Computed values

DFT (r2SCAN) predicts that Cd₂ZrO₄ (Imma) has a formation energy per atom of -2.26 eV/atom.
DFT-PBEsol predicts that sodium peroxide (NaO) (P6₃/mmc) has a formation energy per atom of -1.07 eV/atom. As measured, Na2O2 (P-62m) has a formation enthalpy of -504.6 kJ/mol (298 K).
optPBE-vdW predicts that MgCdGe₂P₄ (I4̄) has a formation energy per atom of -0.24 eV/atom.
hybrid DFT (HSE06) gives Au₂CuSb₂Sn (R3m) a formation energy per atom of 0.02 eV/atom.
SCAN predicts that YCuC₂ (Amm2) (remark: doubtful: it includes the strain energy of another functional's geometry) has a formation energy per atom of -0.14 eV/atom.
optPBE-vdW gives BaSrH3Br (C2/m) a formation energy per atom of -1.14 eV/atom.
DFT-PBEsol predicts that CsRb₂RhF₆ (R3̄) has a formation energy per atom of -2.35 eV/atom.
SevenNet-l3i5 (machine-learned potential) gives CsRb₂TeF (P4/mmm) a formation energy per atom of -1.67 eV/atom.
mBEEF predicts that ZrIrIn₅ (P4/mmm) (remark: doubtful: it includes the strain energy of another functional's geometry) has a formation energy per atom of -0.31 eV/atom.
DFT (r2SCAN) predicts that CaCu₂SiTe₄ (I4̄2m) has a formation energy per atom of -0.47 eV/atom.
hybrid DFT (HSE06) gives La₃SnN (Imm2) (remark: doubtful: it includes the strain energy of another functional's geometry) a formation energy per atom of -0.92 eV/atom.
DFT-PBEsol predicts that BaSrCaFeSe₆ (F4̄3m) has a formation energy per atom of -1.04 eV/atom.
SevenNet-l3i5 (machine-learned potential) predicts that SrOs₂O₆ (P3̄1m) has a formation energy per atom of -1.49 eV/atom.
DFT (r2SCAN) predicts that ScRbO₂ (P6₃/mmc) has a formation energy per atom of -2.66 eV/atom.
DFT (r2SCAN) predicts that MoPt₆Zn (P4/mmm) has a formation energy per atom of -0.36 eV/atom.
DFT (r2SCAN) predicts that AgH₃NBr (P2₁/m) has a formation energy per atom of -0.45 eV/atom.
DFT (LDA) gives TiIrBi (F-43m) a formation energy per atom of -0.44 eV/atom.
LAK predicts that cadmium silicon arsenide (CdSiAs₂) (P4̄m2) has a formation energy per atom of -0.09 eV/atom. In the lab, CdSiAs2 (I-42d) shows a formation enthalpy of -74.5 kJ/mol.
r²SCAN+SOC predicts that YTaAs (I4/mmm) has a formation energy per atom of -0.94 eV/atom.
hybrid DFT (HSE06) predicts that YPd₂In (Fm3̄m) has a formation energy per atom of -1.01 eV/atom.
rVV10 gives Sn₂TeSe₆ (P3̄1m) a formation energy per atom of -0.19 eV/atom.
DFT-PBEsol gives CoPtSi (F4̄3m) a formation energy per atom of -0.57 eV/atom.
PET-MAD-S 1.6 (machine-learned potential) predicts that IrAl7 (Cmmm) has a formation energy per atom of -0.25 eV/atom.
r²SCAN+SOC gives Ga₇P₄Sb₃ (R3m) (remark: doubtful: it includes the strain energy of another functional's geometry) a formation energy per atom of -0.31 eV/atom.